Simulation summary

At the DFT (r2SCAN) level, Ti_Al at the metastable Σ5 (310)[001] STGB in θ-CuAl$_{2}$ (Al-site substitution at the site of greatest compression, GB area per solute 0.91 nm²) (remark: not checked against measurements) shows a segregation energy from a substitutional site in bulk CuAl2 (negative if bound) of 0.28 eV.